With r²SCAN ΔSCF, we obtain for a Zn atom (neighbours O at 1.95, 2.01 and 2.03 Å; H at 1.61 Å; nearest metal Ga at 2.91 Å; 1.61 Å from the defect) at an O vacancy holding two H (charge 0; as two H on metals; the missing O was bonded to 2 In, 1 Ga and 1 Zn; nearest metals Ga at 2.2 Å, Zn at 2.2 Å, In at 2.2 Å, In at 2.3 Å and In at 3.6 Å) in amorphous mixed oxide of indium, gallium and zinc in the atomic proportions 10:1:1 (remark: not checked against measurements; a learned potential made the glass) a core-level Zn 2p binding-energy shift (relative to its element's mean in the defect-free film) of 0.24 eV. Calculations on a Zn atom (neighbours O at 1.85, 1.88, 2.08 and 2.09 Å; nearest metal In at 3.10 Å; 2.75 Å from the defect) at interstitial H (charge +1; as a hydroxyl; nearest metals In at 2.4 Å, In at 2.6 Å, Zn at 2.8 Å, Zn at 2.8 Å and Ga at 2.8 Å) in amorphous InGaZnO₄ generated with a cooling rate of 270 K/ps with HSE06 ΔSCF on r²SCAN geometries (remark: not checked against measurements; a learned potential made the glass; without the cell's charged background, about 0.2 eV higher per unit of positive charge) yield a core-level Zn 2p binding-energy shift (relative to its element's mean in the defect-free film) of -0.05 eV. Calculations on a Zn atom (bonded to 4 O at 1.89 to 2.01 Å; 6.5 Å into the amorphous In3GaZn2O8 from the interface) in a stack of a-Al₂O₃ on a-In₃GaZn₂O₈ with HSE06 ΔSCF (remark: atoms' shifts narrowly missed their lab check; one small model of the interface) yield a core-level Zn 2p binding-energy shift (relative to the mean line inside the amorphous In3GaZn2O8) of -0.28 eV. Calculations on a Zn atom (with a share of the trapped electrons; neighbours O at 1.94 and 2.10 Å; nearest metal Zn at 2.40 Å; 4.4 Å from the defect) at an O vacancy holding one H (charge -1; as H on metal; the missing O was bonded to 2 In and 2 Zn; nearest metals Zn at 1.8 Å, In at 2.0 Å, In at 2.3 Å, Zn at 2.4 Å and Zn at 3.3 Å) in amorphous In-Zn-O with In:Zn = 1:3 with HSE06 ΔSCF on r²SCAN geometries (remark: not checked against measurements; a learned potential made the glass; it may ionize in a larger cell; metals trap two of the electrons, and in HSE06 such forms are almost never as stable as charge +1; without the cell's charged background, about 0.2 eV higher per unit of positive charge) yield a core-level Zn 2p binding-energy shift (relative to its element's mean in the defect-free film) of 0.11 eV. With LAK ΔSCF on r²SCAN geometries, we obtain for a Zn atom (neighbours O at 1.94, 1.95, 1.96 and 2.09 Å; nearest metal Zn at 2.91 Å; 2.46 Å from the defect) at interstitial H (charge +1; as a hydroxyl; nearest metals Zn at 2.4 Å, Zn at 2.5 Å, Zn at 2.5 Å, Zn at 2.6 Å and Zn at 2.7 Å) in amorphous In-Zn-O with In:Zn = 1:5 (remark: not checked against measurements; a learned potential made the glass; includes a lasting rearrangement of the glass; without the cell's charged background, about 0.2 eV higher per unit of positive charge) a core-level Zn 2p binding-energy shift (relative to its element's mean in the defect-free film) of 0.13 eV. Calculations on the nearest metal to an H on metal at interstitial H (charge -1) in amorphous mixed oxide of indium, gallium and zinc in the atomic proportions 2:1:2 with LAK ΔSCF on r²SCAN geometries (remark: not checked against measurements; a learned potential made the glass; without the cell's charged background, about 0.2 eV higher per unit of positive charge; some sites include a lasting rearrangement of the glass; most sites probably have a lower form) yield a core-level Zn 2p binding-energy shift (relative to its element's mean in the defect-free film, mean over 9 sites where that is Zn) of -0.21 eV, a core-level Zn 2p binding-energy shift (relative to its element's mean in the defect-free film, lowest of 9 sites where that is Zn) of -0.81 eV and a core-level Zn 2p binding-energy shift (relative to its element's mean in the defect-free film, highest of 9 sites where that is Zn) of 0.34 eV. Calculations on a Zn atom (neighbours O at 1.96, 1.97 and 2.08 Å; H at 1.65 Å; nearest metal Zn at 2.87 Å; 1.65 Å from the defect) at interstitial H (charge -1; as H on metal; nearest metals Zn at 1.7 Å, In at 2.0 Å, Zn at 2.4 Å, Zn at 3.1 Å and Ga at 3.3 Å) in amorphous In-Ga-Zn oxide (In:Ga:Zn = 1:1:4) with LAK ΔSCF on r²SCAN geometries (remark: not checked against measurements; a learned potential made the glass; usually not the lowest form at this charge; without the cell's charged background, about 0.2 eV higher per unit of positive charge) yield a core-level Zn 2p binding-energy shift (relative to its element's mean in the defect-free film) of 0.23 eV. With LAK ΔSCF on r²SCAN geometries, we obtain for a Zn atom (neighbours O at 1.98, 1.99 and 1.99 Å; H at 1.63 Å; nearest metal Zn at 2.86 Å; 1.63 Å from the defect) at interstitial H (charge -1; as H on metal; nearest metals Zn at 1.6 Å, Zn at 1.7 Å, Zn at 2.9 Å, In at 2.9 Å and Ga at 3.0 Å) in amorphous In-Ga-Zn oxide (In:Ga:Zn = 5:1:3) (remark: not checked against measurements; a learned potential made the glass; usually not the lowest form at this charge; without the cell's charged background, about 0.2 eV higher per unit of positive charge) a core-level Zn 2p binding-energy shift (relative to its element's mean in the defect-free film) of -0.15 eV. With HSE06 ΔSCF on r²SCAN geometries, we obtain for the metal atom (of those within 4 Å) whose 1s level changes most at an O vacancy (charge +2) in amorphous mixed oxide of indium, gallium and zinc in the atomic proportions 1:3:6 (remark: not checked against measurements; a learned potential made the glass; without the cell's charged background, about 0.2 eV higher per unit of positive charge; some sites aren't minima in HSE06; some sites include a lasting rearrangement of the glass) a core-level Zn 2p binding-energy shift (relative to its element's mean in the defect-free film, mean over 12 sites where that is Zn) of 0.55 eV, a core-level Zn 2p binding-energy shift (relative to its element's mean in the defect-free film, lowest of 12 sites where that is Zn) of -0.56 eV, a core-level Zn 2p binding-energy shift (relative to its element's mean in the defect-free film, highest of 12 sites where that is Zn) of 1.23 eV, a core-level Zn 2p binding-energy shift (relative to its element's mean in the defect-free film, mean over the 9 sites where it's bonded to 3 O) of 0.74 eV and a core-level Zn 2p binding-energy shift (relative to its element's mean in the defect-free film, mean over the 3 sites where it's bonded to 4 O) of -0.02 eV. With HSE06 ΔSCF on r²SCAN geometries, we obtain for a Zn atom (with a share of the trapped electrons; neighbours O at 1.92, 1.96 and 2.31 Å; nearest metal Ga at 2.60 Å; 1.61 Å from the defect) at an O vacancy (charge 0; the missing O was bonded to 1 Ga and 2 Zn; nearest metals Ga at 1.6 Å, Zn at 1.6 Å, Zn at 1.7 Å, Zn at 3.2 Å and Ga at 3.3 Å) in amorphous Ga-Zn-O with Ga:Zn = 1:5 (remark: not checked against measurements; a learned potential made the glass) a core-level Zn 2p binding-energy shift (relative to its element's mean in the defect-free film) of 0.35 eV. Calculations on a Zn atom (neighbours O at 1.88, 1.94, 1.99 and 2.17 Å; nearest metal Zn at 2.91 Å; 2.65 Å from the defect) at an O vacancy (charge +2; the missing O was bonded to 2 Ga and 1 Zn; nearest metals Zn at 2.7 Å, Ga at 2.7 Å, Ga at 3.1 Å, Zn at 3.7 Å and Ga at 3.8 Å) in amorphous Ga-Zn-O with Ga:Zn = 1:1 with HSE06 ΔSCF on r²SCAN geometries (remark: not checked against measurements; a learned potential made the glass; without the cell's charged background, about 0.2 eV higher per unit of positive charge) yield a core-level Zn 2p binding-energy shift (relative to its element's mean in the defect-free film) of 0.21 eV. Calculations on a Zn atom (with a share of the trapped electrons; neighbours O at 1.95, 1.99 and 2.07 Å; nearest metal In at 2.67 Å; 1.75 Å from the defect) at an O vacancy holding one H (charge -1; as H on metal; the missing O was bonded to 3 Ga; nearest metals In at 1.6 Å, Zn at 1.7 Å, In at 2.6 Å, Ga at 2.7 Å and Zn at 3.9 Å) in amorphous In-Ga-Zn oxide (In:Ga:Zn = 1:2:1) with HSE06 ΔSCF on r²SCAN geometries (remark: not checked against measurements; a learned potential made the glass; metals trap two of the electrons, and in HSE06 such forms are almost never as stable as charge +1; without the cell's charged background, about 0.2 eV higher per unit of positive charge) yield a core-level Zn 2p binding-energy shift (relative to its element's mean in the defect-free film) of -0.06 eV. With LAK ΔSCF on r²SCAN geometries, we obtain for a Zn atom (neighbours O at 1.95, 1.98, 1.99 and 2.48 Å; H at 1.77 Å; nearest metal Zn at 2.89 Å; 1.77 Å from the defect) at interstitial H (charge -1; as H on metal; nearest metals Zn at 1.8 Å, In at 1.9 Å, Zn at 2.5 Å, In at 2.7 Å and Ga at 3.3 Å) in amorphous In-Ga-Zn oxide (In:Ga:Zn = 3:1:2) (remark: not checked against measurements; a learned potential made the glass; usually not the lowest form at this charge; includes a lasting rearrangement of the glass; without the cell's charged background, about 0.2 eV higher per unit of positive charge) a core-level Zn 2p binding-energy shift (relative to its element's mean in the defect-free film) of 0.06 eV. Calculations on a Zn atom (with a share of the trapped electrons; neighbours O at 1.97, 2.03 and 2.11 Å; nearest metal In at 2.73 Å; 2.41 Å from the defect) at interstitial H (charge -1; as a hydroxyl; nearest metals Zn at 2.4 Å, Zn at 2.5 Å, In at 2.5 Å, In at 2.6 Å and In at 2.7 Å) in amorphous In-Zn-O with In:Zn = 1:1 with LAK ΔSCF on r²SCAN geometries (remark: not checked against measurements; a learned potential made the glass; it may ionize in a larger cell; metals trap two of the electrons, and in HSE06 such forms are almost never as stable as charge +1; includes a lasting rearrangement of the glass; without the cell's charged background, about 0.2 eV higher per unit of positive charge) yield a core-level Zn 2p binding-energy shift (relative to its element's mean in the defect-free film) of -0.18 eV. With HSE06 ΔSCF on r²SCAN geometries, we obtain for a Zn atom (neighbours O at 1.95, 1.99, 2.03 and 2.05 Å; nearest metal In at 3.02 Å; 2.24 Å from the defect) at interstitial H (charge +1; as a hydroxyl; nearest metals Zn at 2.2 Å, Zn at 2.5 Å, In at 2.6 Å, In at 2.7 Å and Ga at 2.9 Å) in amorphous mixed oxide of indium, gallium and zinc in the atomic proportions 5:1:6 (remark: not checked against measurements; a learned potential made the glass; without the cell's charged background, about 0.2 eV higher per unit of positive charge) a core-level Zn 2p binding-energy shift (relative to its element's mean in the defect-free film) of 0.37 eV. Calculations on a pair made of fluorine at the oxygen position and zinc at the tin position in rutile tin(IV) oxide (charge -1, atom: Zn with 5 O at 1.99 to 2.11 Å and 1 F at 2.37 Å, part of the defect) with PBEsol ΔSCF on r²SCAN geometries (remark: such values missed their lab check, which had only other elements) yield a core-level Zn 2p binding-energy shift (relative to Zn on Sn's site at charge -2) of 0.67 eV. Calculations on a Zn atom (with a share of the trapped electrons; neighbours O at 2.02, 2.09 and 2.22 Å; nearest metal Zn at 2.50 Å; 5.04 Å from the defect) at interstitial H (charge -1; as a hydroxyl; nearest metals Ga at 2.4 Å, Zn at 2.6 Å, Zn at 2.6 Å, In at 2.8 Å and Ga at 2.9 Å) in amorphous mixed oxide of indium, gallium and zinc in the atomic proportions 2:2:1 with LAK ΔSCF on r²SCAN geometries (remark: not checked against measurements; a learned potential made the glass; it may ionize in a larger cell; metals trap two of the electrons, and in HSE06 such forms are almost never as stable as charge +1; without the cell's charged background, about 0.2 eV higher per unit of positive charge) yield a core-level Zn 2p binding-energy shift (relative to its element's mean in the defect-free film) of -0.28 eV. Calculations on a Zn atom (with a share of the trapped electrons; neighbours O at 1.94 and 2.10 Å; nearest metal Zn at 2.59 Å; 2.65 Å from the defect) at interstitial H (charge -1; as a hydroxyl; nearest metals Zn at 2.5 Å, Zn at 2.6 Å, In at 2.7 Å, In at 2.9 Å and Zn at 2.9 Å) in amorphous mixed oxide of indium, gallium and zinc in the atomic proportions 2:1:3 with LAK ΔSCF on r²SCAN geometries (remark: not checked against measurements; a learned potential made the glass; it may ionize in a larger cell; metals trap two of the electrons, and in HSE06 such forms are almost never as stable as charge +1; without the cell's charged background, about 0.2 eV higher per unit of positive charge) yield a core-level Zn 2p binding-energy shift (relative to its element's mean in the defect-free film) of -0.21 eV. Calculations on a Zn atom (neighbours O at 1.93, 1.93, 1.98 and 2.11 Å; nearest metal Zn at 2.81 Å) in amorphous mixed oxide of indium, gallium and zinc in the atomic proportions 1:1:2 (quenched, defect-free, sample ID 2) with LAK ΔSCF on r²SCAN geometries (remark: not checked against measurements; a learned potential made the glass) yield a core-level Zn 2p binding-energy shift (relative to its element's mean in the defect-free film) of 0.08 eV. Calculations on a Zn atom (with a share of the trapped electrons; neighbours O at 1.93, 1.95 and 2.13 Å; nearest metal In at 2.64 Å; 1.68 Å from the defect) at an O vacancy (charge 0; the missing O was bonded to 3 In and 1 Zn; nearest metals Zn at 1.7 Å, In at 2.1 Å, In at 2.1 Å, In at 2.6 Å and In at 3.5 Å) in amorphous In-Ga-Zn oxide (In:Ga:Zn = 2:1:1) with LAK ΔSCF on r²SCAN geometries (remark: not checked against measurements; a learned potential made the glass) yield a core-level Zn 2p binding-energy shift (relative to its element's mean in the defect-free film) of -0.05 eV. With r²SCAN ΔSCF on HSE06 geometries, we obtain for a Zn atom (bonded to 1 H at 1.68 Å and 3 O at 1.92 to 2.06 Å; bonded to the added H; 0.3 Å into the amorphous InGa3Zn2O8 from the interface) at an O vacancy with added 2 H (charge +2; 0.9 Å into the amorphous InGa3Zn2O8 from the interface) in a stack of amorphous Al2O3 on amorphous InGa3Zn2O8 (remark: atoms' shifts narrowly missed their lab check; one small model of the interface; includes a wider rearrangement of the stack) a core-level Zn 2p binding-energy shift (relative to the mean line inside the amorphous InGa3Zn2O8 without the defect) of 1.41 eV. Calculations on a Zn atom (bonded to 1 H at 1.80 Å and 3 O at 1.90 to 2.15 Å; bonded to the added H; 0.1 Å into the amorphous InGaZn4O7 from the interface) at an O vacancy with added 2 H (charge +2; 0.1 Å into the amorphous Al2O3 from the interface) in a stack of amorphous Al2O3 on amorphous InGaZn4O7 with HSE06 ΔSCF (remark: atoms' shifts narrowly missed their lab check; one small model of the interface; includes a wider rearrangement of the stack; atoms move off their sites) yield a core-level Zn 2p binding-energy shift (relative to the mean line inside the amorphous InGaZn4O7 without the defect) of 1.09 eV. Calculations on a Zn atom (neighbours O at 1.96, 2.02 and 2.08 Å; H at 1.68 Å; nearest metal Zn at 2.79 Å; 1.68 Å from the defect) at an O vacancy holding one H (charge +1; as H on metal; the missing O was bonded to 4 In and 1 Zn; nearest metals Zn at 1.9 Å, In at 2.4 Å, In at 2.6 Å, In at 2.8 Å and In at 2.8 Å) in amorphous In-Zn oxide (In:Zn = 5:1) with r²SCAN ΔSCF (remark: not checked against measurements; a learned potential made the glass; without the cell's charged background, about 0.2 eV higher per unit of positive charge) yield a core-level Zn 2p binding-energy shift (relative to its element's mean in the defect-free film) of 0.53 eV.